{"compound": "VAu6Ag", "space_group": "P4/mmm", "system": "neutral Au vacancy (next to 8 Au and 4 V), 32-atom cell", "method": "r2SCAN+rVV10", "DOS within ~0.4 eV of E_F [states/eV per atom]": 0.575, "total spin moment per cell [Bohr magnetons]": 0.000, "maximum site-projected spin moment [Bohr magnetons]": 2.688}
{"compound": "BRh₆Zn₅", "space_group": "Immm, #71", "method": "r2SCAN", "DOS within ~0.4 eV of E_F [states/eV per atom]": 0.611}
{"compound": "cubic Laves phase Ni₂Sc", "system": "substitutional zinc impurity at the nickel site, x_Zn = 25%", "method": "HSE03", "DOS within ~0.4 eV of E_F [states/eV per atom]": 0.502}
{"compound": "AlAs₄In₃", "space_group": "R3̄m, #166", "system": "neutral aluminum-on-indium antisite defect (site 1 of 2), supercell of 32 atoms", "method": "HSE06", "DOS within ~0.4 eV of E_F [states/eV per atom]": 0.399}
{"compound": "HfPtTe₄", "space_group": "P3̄m1, #164", "system": "neutral platinum vacancy, supercell of 24 atoms", "method": "rVV10", "DOS within ~0.4 eV of E_F [states/eV per atom]": 0.432}
{"compound": "Ba6Cu3Al2Ga19", "space_group": "C2", "system": "middle pair", "method": "rev-vdW-DF2", "DOS within ~0.4 eV of E_F [states/eV per atom]": 0.346}
{"compound": "Ni2Al9", "space_group": "P21/c", "system": "neutral Ni vacancy, 44-atom cell", "method": "SG4", "DOS within ~0.4 eV of E_F [states/eV per atom]": 0.339}
{"compound": "AlCCrZr", "space_group": "P6̄m2, #187", "system": "neutral aluminum vacancy (18-fold site), supercell of 32 atoms", "method": "PBEsol", "DOS within ~0.4 eV of E_F [states/eV per atom]": 0.761, "spin polarisation near the Fermi level [%]": 8.16, "total spin moment per cell [Bohr magnetons]": 8.318, "maximum site-projected spin moment [Bohr magnetons]": 1.095}
{"compound": "AlPtZr", "space_group": "P6̄2c, #190", "system": "substitutional gold impurity at the platinum site (next to 6 Al and 3 Zr), 1/12 substitution", "method": "rev-vdW-DF2", "DOS within ~0.4 eV of E_F [states/eV per atom]": 0.456}
{"compound": "Sb₃Sc₁₀Sn₃", "space_group": "P6̄2m, #189", "method": "LDA", "DOS within ~0.4 eV of E_F [states/eV per atom]": 0.867}
{"compound": "GaNi₂P", "space_group": "P2₁/c, #14", "method": "LDA", "DOS within ~0.4 eV of E_F [states/eV per atom]": 0.338}
{"compound": "FePtRh₂", "space_group": "P4/mmm, #123", "system": "neutral rhodium vacancy, supercell of 32 atoms", "method": "HSE06", "DOS within ~0.4 eV of E_F [states/eV per atom]": 0.505, "spin polarisation near the Fermi level [%]": 0.86, "maximum site-projected spin moment [Bohr magnetons]": 3.722}